HSE06 predicts that a near-interface As-Ga3 dangling bond for HfO2 on GaAs(110) (1.2 Å into the GaAs from interface 2, the lower (110) face of GaAs against HfO2, total charge +1, reaction: As-H + H in a bond of the channel → bare As + H2) (remark: one path at one site in one model; the bonds that change differ from those named; the end was held apart, and is no minimum; the H2 is bound to the site; the products have a lower arrangement; a lower spin state wasn't relaxed; not checked against measurements) has a relative energy of the final state (zero = isolated neutral dangling bond + H2 gas + hole at E_V of GaAs) of 0.77 eV.
B2GP-PLYP-D3(BJ)//ωB97X-D3(BJ) predicts that the gas-phase dissociative ionization e⁻ + Si(NHtBu) → Si⁺ + NHtBu + 2 e⁻ (remark: not checked against measurements) has a thermodynamic threshold (T = 0 K) of 12.18 eV.
optB88-vdW//rev-vdW-DF2 gives CH2NH adsorbed on the (110) facet of Mo3Si with Si as the terminating layer (remark: the same calculation in rev-vdW-DF2 missed its lab check) an E_ad (negative = bound) of -1.65 eV and a ΔE_f (vs. CH4(g), NH3(g), H2(g)) of 0.69 eV.
r²SCAN predicts that rock-salt GaN co-doped with 4.17 at.% Zn and 4.17 at.% Ti (cation basis) (σ = 0, single SQS configuration, Ga44Zn2Ti2N48) (remark: not checked against measurements) has an a-axis length of 4.226 Å.
transition-state theory on rev-vdW-DF2//r2SCAN+rVV10 gives butanal adsorbed on a-TiO2 (4.1 OH/nm²) (surface cell area 1.46 nm², p = 10 Pa) (remark: not checked against measurements; one patch of a glass that a learned potential made) a log10(equilibrium coverage) of the molecularly adsorbed species at 250 °C, as a fraction of sites and with reactions neglected of -4.5.
B2GP-PLYP-D3(BJ)//ωB97X-D3(BJ) gives the gas-phase dissociative electron attachment e⁻ + Ru(dmbd)(CO) → Ru(CO)⁻ + dmbd (dmbd: 2,3-dimethylbutadiene) (remark: not checked against measurements; spin-contaminated) a thermodynamic threshold (T = 0 K) of 1.90 eV.
a collision-limit estimate on r2SCAN-D4//PBE0-D3(BJ) predicts that the gas-phase reaction Sc(triaz)3 → Sc(triaz)2 + triaz (triaz: 1,3-diisopropyltriazenido) (remark: not checked against measurements; the functionals disagree widely) has an upper bound on log10(k∞/s⁻¹) at 200 °C of -20.9, an upper bound on log10(k∞/s⁻¹) at 300 °C of -12.9 and an upper bound on log10(k∞/s⁻¹) at 400 °C of -7.4.
r2SCAN with semicore states predicts that an O atom (bonded to 3 In and 1 Zn at 2.09 to 2.19 Å) in a-InGaZnO4 obtained at a quenching rate of 270 K ps⁻¹ (quenched, defect-free, sample ID 7) (remark: such values missed their lab check; a learned potential made the glass) has a ¹⁷O QCC (C_Q) of 1.20 MHz.
r2SCAN-D4//ωB97X-D3(BJ) gives the gas-phase ion-pair formation e⁻ + SiMe2(iBu) → SiMe(iBu)⁺ + CH3⁻ + e⁻ (remark: not checked against measurements) a thermodynamic threshold (T = 0 K) of 10.00 eV.
transition-state theory on rev-vdW-DF2//r2SCAN+rVV10 predicts that tricarbonyl(trimethylenemethane)ruthenium adsorbed on a full inhibitor layer of butyltrihydroxysilane (bound by Si(nBu)(OH)3 + H* → SiC4H11O2* + H2O; 2.8 per nm²), less one molecule per cell, on a-SiO2 (4.1 OH/nm²) (surface cell area 1.45 nm², p = 10 Pa) (remark: not checked against measurements; one patch of a glass that a learned potential made; the slab has a lower form; with estimated vibrations) has a log10(equilibrium coverage) of the molecularly adsorbed species at 250 °C, as a fraction of sites and with reactions neglected of -9.1.
LAK on r2SCAN geometries predicts that an O atom (of a hydroxyl; neighbours Ga at 1.92 Å (which has 5 O), In at 2.27 Å (6 O); H at 0.978 Å; 0.98 Å from the defect) at interstitial H (charge -1; as a hydroxyl; nearest metals Ga at 2.3 Å, Ga at 2.6 Å, Ga at 2.7 Å, In at 2.8 Å and Ga at 3.1 Å) in amorphous In-Ga mixed oxide with a molar In-to-Ga ratio of 1:2 (remark: such values missed their lab check; a learned potential made the glass; metals trap two of the electrons, and in HSE06 such forms are almost never as stable as charge +1; includes a lasting rearrangement of the glass) has a ¹⁷O QCC (C_Q) of 6.62 MHz and an EFG asymmetry parameter η of 0.69.
DD-PBE0 predicts that (H2)_i in amorphous In–Ga–Zn–O (In:Ga:Zn = 4:2:3) (E_F at the conduction band minimum, H2 gas reservoir, average for sites adjoining voids) (remark: a learned potential made the glass; not checked against measurements) has a defect formation energy for undissociated H2 at charge 0 of 0.27 eV.
optB88-vdW//r2SCAN+rVV10 gives the reaction Hthd → thd* + H* (by O-H scission, with the H going to the surface's N; Hthd = 2,2,6,6-tetramethyl-3,5-heptanedione (enol)) on clean (100) surface of TiN (cell footprint 1.78 nm²) (remark: r2SCAN+rVV10 missed its lab check on barriers; a structure isn't fully relaxed; the path was followed in a higher electronic state) a reaction barrier from the adsorbed state of 0.92 eV and a saddle-point energy relative to the isolated reactants of -1.24 eV.
LAK on r2SCAN geometries gives an In atom (neighbours O at 2.06, 2.14, 2.15, 2.18, 2.27 and 2.43 Å; nearest metal Zn at 3.11 Å; 4.31 Å from the defect) at an O vacancy (charge +1; the missing O was bonded to 3 Ga; nearest metals Ga at 1.7 Å, Ga at 2.7 Å, Ga at 3.2 Å, Zn at 3.3 Å and Zn at 3.4 Å) in amorphous In-Ga-Zn oxide (In:Ga:Zn = 1:2:1) (remark: not checked against measurements; a learned potential made the glass; the isotropic part lacks core polarization; this form is never the stable one in HSE06) a ¹¹⁵In Fermi contact hyperfine coupling of 60.4 MHz, a smallest-magnitude principal value of the ¹¹⁵In hyperfine tensor of 59.6 MHz, a ¹¹⁵In hyperfine coupling tensor principal component (intermediate in magnitude) of 60.3 MHz and a largest-magnitude eigenvalue of the In-115 hyperfine matrix of 61.2 MHz.
HSE06 gives SnCa (Cmcm, No. 63) (r²SCAN meta-GGA geometry, axes labelled b, a, c from longest to shortest) an a-axis ρ₀λ figure of merit in the constant-mean-free-path approximation of 31.3 ×10⁻¹⁶ Ω m², a product of bulk resistivity and electron mean free path for current along b, with constant mean free path of 46.5 ×10⁻¹⁶ Ω m², a ρλ along the c axis at constant λ of 26.1 ×10⁻¹⁶ Ω m² and a ρ·λ (constant-MFP model, with ρ taken as 3/Tr σ) of 32.7 ×10⁻¹⁶ Ω m².
r²SCAN gives an O atom (bonded to 1 In and 3 Zn; 2.93 Å from the defect) at an O vacancy holding one H (charge +1; as H on metal; the missing O was bonded to 4 Zn; nearest metals Zn at 2.1 Å, Zn at 2.3 Å, Zn at 2.4 Å, Zn at 2.6 Å and Zn at 3.3 Å) in amorphous In-Ga-Zn-O (In:Ga:Zn = 1:1:4) (remark: such values missed their lab check; a learned potential made the glass; includes a lasting rearrangement of the glass; the sign means little, as η is near 1) a ¹⁷O QCC (C_Q) of -1.48 MHz and an EFG asymmetry parameter η of 0.99.
optB86b-vdW predicts that 5L-MoS2 in the AbA/BcB/AbA/CaC/AbA stacking configuration (stacking sequence read from the bottom up, capital letters denote anions) (remark: not checked against measurements) has an interlayer spacing between layers 1 and 2 from the bottom (nearest atomic planes) of 3.035 Å, an interlayer spacing between layers 2 and 3 from the bottom (nearest atomic planes) of 3.034 Å, an interlayer spacing between layers 3 and 4 from the bottom (nearest atomic planes) of 3.035 Å and an interlayer spacing between layers 4 and 5 from the bottom (nearest atomic planes) of 3.036 Å.
harmonic transition-state theory on rev-vdW-DF2 predicts that the reaction MoF5* + SiCl3* → MoF4* + SiCl3F* on Si-terminated hexagonal MoSi2(10-11) (remark: this method missed its lab check on barriers; the surface itself rearranges; further bonds break past the saddle) has a common logarithm of the rate constant of the forward reaction in s⁻¹ per site, at 200 °C and unit coverages of -1.1, a common logarithm of the rate constant of the forward reaction in s⁻¹ per site, at 300 °C and unit coverages of 1.5, a common logarithm of the rate constant of the forward reaction in s⁻¹ per site, at 400 °C and unit coverages of 3.2 and a 300 °C reverse rate constant per site at unit coverages, log10(k/s⁻¹) of -2.0.
r²SCAN gives an unsupported nanowire of diameter 1.24 nm with its axis along [100], made of tantalum monoarsenide (I4_1md, No. 109) (Ta12As12 per period, 24 atoms in total) (remark: not checked against measurements; partly reconstructed from the ideal cut; magnetic here, unlike the bulk, perhaps spuriously) an energy per atom relative to the bulk crystal at 0 K of 0.684 eV/atom and an excess energy per unit nominal surface area at 0 K of 1.96 J m-2.
ωB97M-V//ωB97X-D3(BJ) gives the gas-phase ion-pair formation e⁻ + VCl3(NHMe) → VCl2(NHMe)⁺ + Cl⁻ + e⁻ (remark: not checked against measurements; the double hybrid and the other functionals disagree) a thermodynamic threshold (T = 0 K) of 8.01 eV.
PBE0-D3(BJ) predicts that the gas-phase reaction InMe2(nPr) → InHMe2 + propene (remark: not checked against measurements) has a one-step activation enthalpy at 298 K of 137.4 kJ/mol and a Δ‡S (one step, 298 K, 1 bar) of -20 J/(mol K).
HSE06 gives a vacancy of Si next to interstitial H in 3C-SiC (F-43m) (3C polytype, charge 0, spin 3/2, about C3v symmetry, nucleus: Si with 4 C at 1.88 to 1.89 Å, 4.61 Å from the atom with the most spin, mean of 3 alike) (remark: a state with opposed spins is lower; not HSE06's ground state; the isotropic part lacks core polarization) an A_iso(²⁹Si) of -1.97 MHz and an anisotropic ²⁹Si hyperfine constant b (A∥ = a + 2b) of -0.46 MHz.
transition-state theory on r2SCAN+rVV10 predicts that the etch step *WCl + *Cl → WCl2(g) (the W is an adatom, and takes Cl from the terrace) on W(110) with 0.9 Cl/nm² on the terrace (simulation cell with a 1.13 nm² cross-section parallel to the surface) (remark: not checked against measurements; a higher saddle may lie on the way; the products lie above the transition state) has a log10(k/s⁻¹) for barrier crossing at 25 °C of -0.4, a log10(k/s⁻¹) for barrier crossing at 250 °C of 5.2 and a log10(k/s⁻¹) for barrier crossing at 600 °C of 8.1.
r2SCAN+rVV10//rev-vdW-DF2 gives the Co(CO)3* fragmentation step giving Co(CO)2* + CO* on a CoSi2(110) slab with an Co/Si mixed termination (remark: the same calculation in rev-vdW-DF2 missed its lab check) an E_a from the adsorbed reactant of 0.44 eV.